Simulation summary

| formula | symmetry | case | theory | remark | result |
|---|---|---|---|---|---|
| MnAsSe<sub>4</sub> | - | neutral selenium-on-arsenic antisite in a sheet, 36-site supercell | HSE06 | - | DOS near E<sub>F</sub> (about ±0.4 eV) 0.217 states/eV per atom; DOS spin polarization near E<sub>F</sub> 10.70 %; cell spin magnetic moment 15.04 Bohr magnetons; maximum spin magnetic moment on a single atom 3.536 Bohr magnetons |
| orthorhombic HfZrMoSi<sub>2</sub> | Cmmm | - | HSE06 | - | heat of formation -0.87 eV per atom |
| monoclinic ZnGa<sub>6</sub>SnN<sub>8</sub> | Pm | neutral zinc-on-gallium antisite (site 5 of 6), supercell size: 32 atoms, reference: pure elements | HSE06 | doubtful: it includes the strain energy of another functional's geometry | formation enthalpy 2.73 eV |
| double perovskite Ba<sub>2</sub>YSbO<sub>6</sub> | - | bismuth incorporated on the antimony sublattice, 1/4 substitution | r2SCAN | - | ΔE<sub>sub</sub> 2.95 eV |
| xenotime-type scandium arsenate | - | neutral hydrogen interstitial defect, supercell size: 36 atoms, reference: pure elements | WC | doubtful: it includes the strain energy of another functional's geometry | formation enthalpy 0.59 eV |
| hexagonal ScAu<sub>5</sub> | P-62m | cadmium incorporated on the gold sublattice (next to 10 Au and 2 Sc), 1/30 substitution | PBEsol | - | ΔE<sub>sub</sub> -0.25 eV |
| Sc2ZrAl6 | P6/mmm | neutral Al-on-Zr antisite, 54-atom cell | MS-B86bl | - | DOS near E<sub>F</sub> (about ±0.4 eV) 0.351 states/eV per atom |
| orthorhombic Pd<sub>4</sub>Ni<sub>2</sub>Ge<sub>2</sub>Si | Amm2 | (010)-oriented surface, film thickness 16.3 Å | HSE06 | doubtful: it includes the strain energy of another functional's geometry | surface energy σ 1.67 J m-2 |